First-principles data

Task: estimate the DFT (r2SCAN) result for M′-NdTaO4.
Answer: C46 -10.7 GPa

Q: What does DFT (r2SCAN) give for Ba5Zr2N6 (P-1)?
A: The C24 is -6.4 GPa, the C25 is -3.4 GPa, the C26 is -4.0 GPa, the C34 is -2.9 GPa, the C35 is -0.6 GPa and the C36 is 5.8 GPa.

Q: What does r²SCAN+rVV10 give for C28H30MnN6O8S2 (P-1)?
A: The C44 is 8.6 GPa, the C55 is 5.1 GPa, the C66 is 1.8 GPa, the C14 is -1.7 GPa, the C15 is 0.8 GPa and the C16 is -1.2 GPa.

Task: estimate the r²SCAN+rVV10 result for tetragonal LaRhSb (I4_1md, no. 109).
Answer: C11 133 GPa, C12 69.0 GPa, C13 88.2 GPa, C33 162 GPa, C44 27.9 GPa and C66 25.0 GPa

Task: estimate the DFT (r2SCAN) result for triclinic BaCr10S16 (P-1, no. 2).
Answer: C45 0.1 GPa, C46 0.1 GPa and C56 -9.8 GPa

Q: What does DFT (r2SCAN) give for orthorhombic Au4Ga (Cmmm, no. 65)?
A: The C11 is 149 GPa, the C12 is 107 GPa, the C13 is 137 GPa, the C22 is 120 GPa, the C23 is 115 GPa and the C33 is 150 GPa.

Task: estimate the DFT (r2SCAN) result for tetragonal Sr2IrPd3Ge4 (P-4m2, no. 115).
Answer: C11 143 GPa, C12 53.8 GPa, C13 89.0 GPa, C33 136 GPa, C44 50.4 GPa and C66 19.2 GPa

Q: What does DFT (r2SCAN) give for Pd5SnSe (P4/mmm)?
A: The C11 is 178 GPa, the C12 is 120 GPa, the C13 is 126 GPa, the C33 is 167 GPa, the C44 is 47.8 GPa and the C66 is 14.5 GPa.

Q: What does r²SCAN+U give for triclinic Li5Fe5Si7O24 (P1, no. 1)?
A: The C45 is 0.1 GPa, the C46 is -1.5 GPa and the C56 is 0.7 GPa.

Q: What does DFT (r2SCAN) give for Ca3Al2(SO4)(OH)2F8·2H2O (C2/c)?
A: The C46 is -3.2 GPa.

Task: estimate the DFT (r2SCAN) result for orthorhombic Sr2FeCuSn4 (Amm2, no. 38).
Answer: C11 97.8 GPa, C12 29.5 GPa, C13 45.6 GPa, C22 69.4 GPa, C23 35.8 GPa and C33 99.2 GPa

Q: What does DFT (r2SCAN) give for monoclinic NH4GaBP2O8(OH) (P2_1/c, no. 14)?
A: The C44 is 28.0 GPa, the C55 is 30.3 GPa, the C66 is 51.6 GPa, the C15 is 18.0 GPa, the C25 is 15.9 GPa and the C35 is 14.6 GPa.